Computed values

| compound | system | method | remark | result |
|---|---|---|---|---|
| α-cristobalite SiO₂(101) surface with 2.4 OSi(CH3)3 and 2.4 OH groups per nm² | Xe atom (no bond to the surface) of reacted XeF2 (split into Xe (with no bond to the surface), F (on Si) and CH3F (with CH3 from the slab, with no bond to the surface)), coverage 0.61 per nm² | r2SCAN ΔSCF on r2SCAN+rVV10 geometries | not checked against measurements; one of several forms of this termination; other products may be lower | core-level Xe 3d5/2 binding-energy shift (relative to Xe bonded to 2 F in gaseous XeF2) -4.41 eV; initial-state part of the Xe 3d5/2 shift (relative to Xe bonded to 2 F in gaseous XeF2) -3.47 eV; final-state (screening) part of the Xe 3d5/2 shift (relative to Xe bonded to 2 F in gaseous XeF2) -0.94 eV |
| Si(100)-(2×1), with one Cl on each dimer atom | Xe atom (no bond to the surface) of reacted XeF2 (split into Xe (with no bond to the surface) and 2 × F (on Si)), coverage 0.85 per nm² | r2SCAN ΔSCF on r2SCAN+rVV10 geometries | not checked against measurements; other products may be lower | core-level Xe 3d5/2 binding-energy shift (relative to Xe bonded to 2 F in gaseous XeF2) -4.13 eV; initial-state part of the Xe 3d5/2 shift (relative to Xe bonded to 2 F in gaseous XeF2) -3.11 eV; final-state (screening) part of the Xe 3d5/2 shift (relative to Xe bonded to 2 F in gaseous XeF2) -1.02 eV |
| (2×2)-O_fcc/Ir(111) at θ_O = 0.25 | Xe atom (bonded to Ir of the surface) of reacted XeF2 (split into Xe (on Ir) and 2 × F (on Ir)), coverage 0.98 per nm² | RPBE ΔSCF on r2SCAN+rVV10 geometries | not checked against measurements; other products may be lower | core-level Xe 3d5/2 binding-energy shift (relative to Xe bonded to 2 F in gaseous XeF2, after adding the adsorbate-free surface's work function) -4.58 eV |
| bare Rh(111) | Xe atom (bonded to Rh of the surface) of reacted XeF2 (split into Xe (on Rh) and 2 × F (on Rh)), coverage 1.01 per nm² | r2SCAN ΔSCF on r2SCAN+rVV10 geometries | not checked against measurements; other products may be lower | core-level Xe 3d5/2 binding-energy shift (relative to Xe bonded to 2 F in gaseous XeF2, after adding the adsorbate-free surface's work function) -4.63 eV; initial-state part of the Xe 3d5/2 shift (relative to Xe bonded to 2 F in gaseous XeF2, after adding the adsorbate-free surface's work function) -2.14 eV; final-state (screening) part of the Xe 3d5/2 shift (relative to Xe bonded to 2 F in gaseous XeF2, after adding the adsorbate-free surface's work function) -2.49 eV |
| adsorbate-free Mo (110) facet | Xe atom (bonded to Mo of the surface) of reacted XeF2 (split into Xe (on Mo) and 2 × F (on Mo)), coverage 0.89 per nm² | PBEsol ΔSCF on r2SCAN+rVV10 geometries | not checked against measurements; other products may be lower | core-level Xe 3d5/2 binding-energy shift (relative to Xe bonded to 2 F in gaseous XeF2, after adding the adsorbate-free surface's work function) -4.30 eV |